Simulation summary

According to r2SCAN meta-GGA, the 48 In atoms in amorphous In-Ga mixed oxide with a molar In-to-Ga ratio of 2:1 (sample 1, generated by quenching, no defect introduced) (remark: not checked against measurements; a learned potential made the glass) has a standard deviation over atoms of the initial-state In 1s shift of 0.28 eV, a lowest initial-state In 1s binding-energy shift (relative to their mean) of -0.67 eV and a highest initial-state In 1s binding-energy shift (relative to their mean) of 0.64 eV. At the r2SCAN meta-GGA level, the 36 In atoms in amorphous In-Zn oxide (In:Zn = 1:1) (defect-free, quenched sample 2) (remark: not checked against measurements; a learned potential made the glass) shows a standard deviation over atoms of the initial-state In 1s shift of 0.26 eV, a lowest initial-state In 1s binding-energy shift (relative to their mean) of -0.49 eV and a highest initial-state In 1s binding-energy shift (relative to their mean) of 0.62 eV. At the r2SCAN meta-GGA level, the 28 In atoms in amorphous indium gallium zinc oxide with an atomic ratio of In:Ga:Zn = 2:2:1 (sample 2, generated by quenching, no defect introduced) (remark: not checked against measurements; a learned potential made the glass) shows a standard deviation over atoms of the initial-state In 1s shift of 0.29 eV, a lowest initial-state In 1s binding-energy shift (relative to their mean) of -0.57 eV and a highest initial-state In 1s binding-energy shift (relative to their mean) of 0.72 eV. According to r2SCAN meta-GGA, the 24 In atoms in InGaZnO₄ in a low-density amorphous state at 4.75 g/cm³ (sample 3, generated by quenching, no defect introduced) (remark: not checked against measurements; a learned potential made the glass) has a standard deviation over atoms of the initial-state In 1s shift of 0.23 eV, a lowest initial-state In 1s binding-energy shift (relative to their mean) of -0.42 eV and a highest initial-state In 1s binding-energy shift (relative to their mean) of 0.48 eV.